Compound & Case & Theory & Remark & Result \\
\hline
Pca2_1 HfO$_2$ (001) slab in vacuum (6 cation layers) & slab at -1.5% equibiaxial strain, polar axis along [001], coverage of 1 OH⁻ (positive face) and 1 H⁺ (negative face) per 25 Å² & r2SCAN+rVV10 & not checked against measurements & polar displacement at the film center normalized to the bulk value (along the bulk polar direction) 106 %; magnitude of the in-plane cation–anion polar displacement at the film center 0.009 Å; u$_{cation}$ − u$_{anion}$ at the slab center, projected on the normal pointing to the positive face 0.314 Å \\
Pca2_1 ZrO$_2$ (110) slab in vacuum (4 cation layers) & polar axis: c, adsorbates: none & r2SCAN+rVV10 & not checked against measurements & polar displacement at the film center normalized to the bulk value (along the bulk polar direction) 79 %; magnitude of the in-plane cation–anion polar displacement at the film center 0.228 Å; absolute out-of-plane polar displacement of the cations with respect to the anions at mid-film 0.000 Å \\
Pca2_1 Hf$_{0.5}$Zr$_{0.5}$O$_2$ (010) slab in vacuum (6 cation layers) & polar axis along c, alternating Hf/Zr layers, 1 extra O per 27 Å² on each face, bound as peroxide & r2SCAN+rVV10 & not checked against measurements & polar displacement at the film center normalized to the bulk value (along the bulk polar direction) 86 %; magnitude of the in-plane cation–anion polar displacement at the film center 0.248 Å; absolute out-of-plane polar displacement of the cations with respect to the anions at mid-film 0.000 Å \\